Simulation summary

Gd-substituted wurtzite AlN (33.3% cation-site substitution), film orientation (0001), -2% biaxial strain, single quasi-random Al₃₂Gd₁₆N₄₈ supercell, lowest unconstrained path located for switching 48 formula units by DFT (r2SCAN) (remark: not checked against measurements) → transition-state energy for polarization switching, relative to the initial polar state 16.6 meV per formula unit
wurtzite Al0.75Sc0.25N with Y on 8.33% of the cation sites, (0001) film at +1% biaxial strain, one quasi-random Al32Sc12Y4N48 cell by r²SCAN+rVV10 → average Bader charge of Al 2.49 e, average Bader charge of Y 1.97 e, average Bader charge of Sc 1.89 e, average Bader charge of N -2.30 e
lone Ir adatom on 1.5% biaxially compressed Cu(100) by transition-state theory on RPBE with r²SCAN+rVV10's prefactor (remark: not checked against measurements; the prefactor is assumed, and may be tenfold off) → Γex per path for adatom exchange with a surface atom at 25 °C 0.47 s⁻¹, Γex per path for adatom exchange with a surface atom at 100 °C 170 s⁻¹, Γex per path for adatom exchange with a surface atom at 250 °C 150000 s⁻¹, Γex per path for adatom exchange with a surface atom at 400 °C 6.4e+06 s⁻¹
HfZrO4 (Pc), interstitial H next to interstitial O, an ordered alloy, in its lowest form at each charge by DD-r²SCAN (remark: not checked against measurements) → defect relaxation volume in charge state +1 at EF = E_VBM 7.9 Å^3, charge-state +1 relaxation volume, Fermi level pinned to the conduction band edge 10.0 Å^3, ∂E^f/∂ε_biax, (001) plane, tensile ε > 0, q = +1, EF = VBM -70 meV/%, dE_f/dε (uniaxial stress ∥ [100], tensile ε > 0, q = +1, EF = E_VBM) -51 meV/%
monoclinic P21/c phase of Hf₀.₅Zr₀.₅O₂ with 6.25 cat.% Sc, a compensating O-vacancy site fraction of 1.56% and an uncompensated one of 1.56%, σ = 0, single SQS configuration, Hf₁₅Zr₁₅Sc₂O₆₂ by DFT (r2SCAN) (remark: not checked against measurements) → shortest pseudocubic lattice parameter 5.139 Å, intermediate pseudo-cubic cell parameter 5.190 Å, long-axis lattice parameter of the pseudocubic cell 5.310 Å
gaseous ZrCpMe3, name: (cyclopentadienyl)trimethylzirconium by binary-encounter-Bethe (BEB) theory on Hartree-Fock orbitals with an ωB97M-V threshold (remark: not checked against measurements; Hartree-Fock's electronic state may differ from DFT's) → total ionization cross section at an incident electron energy of 10 eV 0.360 Å², total ionization cross section at an incident electron energy of 12 eV 1.74 Å², total ionization cross section at an incident electron energy of 15 eV 4.08 Å², total ionization cross section at an incident electron energy of 20 eV 9.52 Å², total ionization cross section at an incident electron energy of 30 eV 17.1 Å², total ionization cross section at an incident electron energy of 50 eV 23.1 Å²
W (Im-3m), Sc_W at the (112) CTB by DFT (r2SCAN) (remark: not checked against measurements) → E_seg at the site nearest the fault plane, negative for binding -0.040 eV
amorphous InGaZnO4 of low density (5.24 g/cm³), Ga atom (bonded to 4 O at 1.83 to 1.88 Å), defect-free, quenched sample 8 by HSE06 on r²SCAN geometries (remark: such values missed their lab check; a learned potential made the glass) → ⁷¹Ga quadrupole coupling constant (C_Q) 13.3 MHz
vacancy-compensated Sr-doped ZrO₂ in the antipolar Pbca structure, 3.12% Sr on cation sites, 1.56% V_O on O sites, film constrained in plane to the (111) net of the polar phase, biaxially strained by 0%, own lowest-energy orientation, alloy modeled by one Zr₃₁SrO₆₃ SQS by HSE06 on r²SCAN+rVV10 geometries (remark: not checked against measurements) → calculated bandgap energy (counting any defect levels) 5.35 eV
the reaction Al(CH2CHCH2)(C2H5)* → Al(C2H5)* + CH2CHCH2* on Al/Ni-terminated NiAl(110) by harmonic transition-state theory on optB88-vdW//rev-vdW-DF2 (remark: the same calculation in rev-vdW-DF2 missed its lab check on barriers; no saddle was found on the path) → log10 of the forward rate constant in s⁻¹ at 200 °C 8.6, log10 of the forward rate constant in s⁻¹ at 300 °C 9.4, log10 of the forward rate constant in s⁻¹ at 400 °C 9.9, base-10 logarithm of the per-site reverse rate constant in s⁻¹ at 300 °C and unit coverages 10.7
gas-phase dissociative ionization e⁻ + InMe2(OSiMe3) → InMe2 + OSiMe3⁺ (rearranged) + 2 e⁻ by PBE0-D3(BJ)//ωB97X-D3(BJ) (remark: not checked against measurements) → thermochemical threshold at 0 K 10.06 eV
α-Al2O3 (R-3c), interstitial Ru by hybrid DFT (HSE06) (remark: this charge state isn't settled) → nearest-neighbor Ru-O distance (charge state +4) 1.94 Å, nearest-neighbor Ru-O distance (charge state +3) 1.98 Å, nearest-neighbor Ru-O distance (charge state +2) 2.04 Å, nearest-neighbor Ru-O distance (charge state +1) 2.07 Å, nearest-neighbor Ru-O distance (charge state 0) 2.18 Å, nearest-neighbor Ru-O distance (charge state -2) 2.02 Å
extra O atom at an interstitial site near the amorphous HfO₂/amorphous InGaZn₄O₇ interface, distance to interface 1 = 1.9 Å, in a-HfO₂, local coordination 2 Hf + 1 O at q = +2, 4 Hf at q = -2 by hybrid DFT (HSE06) (remark: one site in one model; this method missed its lab check) → effective Hubbard correlation energy U of the defect at charge 0 0.98 eV, effective Hubbard correlation energy U of the defect at charge -1 -0.72 eV
wurtzite GaN (P63mc), Ce on Ga's site by r²SCAN with HSE06 band edges (remark: a further charge may be stable; not checked against measurements) → highest thermodynamically stable charge state 1 e, lowest thermodynamically stable charge state 0.00 e
the reaction CH3NCH* → CH3NC* + H* on Mo/N-terminated β-Mo2N(001) by rev-vdW-DF2 → C-H bond length in the transition state (breaking bond) 1.54 Å, abs(ν_imag) at the TS, rigid slab 752 cm-1, Bader charge on the adsorbate in the transition state (net) -1.12 e, ΔZPE‡ (forward) -0.12 eV
the gas-phase ion-pair formation e⁻ + Se(NH2)(OiPr) → Se(OiPr)⁺ + NH2⁻ + e⁻ by CCSD(T)//ωB97X-D3(BJ) (remark: not checked against measurements) → thermochemical threshold at 0 K 10.26 eV
4H-SiC, W substituting for C (W(C)), polytype 4H, h site of the C sublattice, uncharged, relaxed geometry with W off-center like a vacancy-adjacent interstitial by DFT (r2SCAN) → interatomic distance between W and the closest of the silicon atoms neighboring it or its unrelaxed position 2.21 Å, k_stretch(W–Si) for the Si closest to W among those adjacent to it or to its initial site 22.9 eV/Å², tungsten–silicon separation (2nd–3rd closest Si atoms neighbouring W or its initial position) 2.23 Å, longitudinal force constant between W and each of the 2nd to 3rd nearest Si atoms neighboring it or its starting site 18.9 eV/Å², d(W–C) for the 2 closest C neighboring W or its starting site 2.35 Å, W–C bond-stretching force constant k (2 closest C among the neighbours of W and of its original site) 6.5 eV/Å²
Al(110) + 4.4 O/nm² (adsorbed on the bare surface), reaction H2O(g) → O(surface) + H2(g), 0.90 nm² surface cell by r²SCAN+rVV10 (remark: this method missed its lab check; a rebuilt layer, which a real surface needn't reach) → average reaction energy from zero to this coverage -2.08 eV
otherwise H-covered Si(001)-2×1, reaction C2H4(g) → C2H4* (addition to dangling bonds; one C atom bonds to each site) at the two atoms of one dimer (bare Ge and bare Ge), 2.36 nm² cell by transition-state theory on rev-vdW-DF2//r²SCAN+rVV10 (remark: r2SCAN+rVV10 missed its lab check on barriers) → log10 k (s⁻¹) for barrier crossing from the adsorbed state, 800 °C 10.8, log10 k (s⁻¹) for barrier crossing from the adsorbed state, 1000 °C 11.0
cyclo[C(CH2CH3)CH2CH2CH2CH2] adsorbed on Ni/Si-terminated NiSi(010) (axes b < a < c) by r²SCAN+rVV10//rev-vdW-DF2 (remark: the same calculation in rev-vdW-DF2 missed its lab check) → formation energy ΔEf with respect to gaseous CH₄ and H₂ 4.60 eV
gas-phase ligand exchange between SnCl₂ and BH₃ to form SnHCl and BH₂Cl by collision-limit rate theory on ωB97M-V//ωB97X-D3(BJ) (remark: not checked against measurements; no saddle was found, and the real rate may be far lower) → log10 per-collision reaction probability (upper bound, 100 °C, high-pressure limit) -6.1, log10 per-collision reaction probability (upper bound, 200 °C, high-pressure limit) -4.7, log10 per-collision reaction probability (upper bound, 300 °C, high-pressure limit) -3.8, log10 per-collision reaction probability (upper bound, 400 °C, high-pressure limit) -3.1
N on O's site in amorphous In-Ga-Zn oxide (In:Ga:Zn = 4:1:1), at an O site originally bonded to In at 2.12 Å, In at 2.15 Å, In at 2.17 Å, In at 2.20 Å, Fermi level at the conduction band minimum, against ½N2 and ½O2 by DFT (r2SCAN) (remark: a learned potential made the glass; not checked against measurements, and a related check on crystals missed; a single hole may be bound too weakly; one site in one model) → defect formation energy, q = 0 4.94 eV
Co_6 cluster on α-cristobalite SiO₂(101) functionalized with F at 4.9 per nm², adsorption only, no surface reaction by r²SCAN+rVV10 (remark: this method missed its lab check) → energy of the heaped or upright form less the flat-lying form -2.00 eV
gaseous EtPO3H2⁺, doublet, cation of: ethylphosphonic acid by ωB97X-D3(BJ) → minimum C-H bond length 1.098 Å, length of the longest C–H bond 1.104 Å, separation between the carbon atoms 1.536 Å, C–P bond length 1.758 Å, minimum P-O bond length 1.551 Å, length of the longest P–O bond 1.595 Å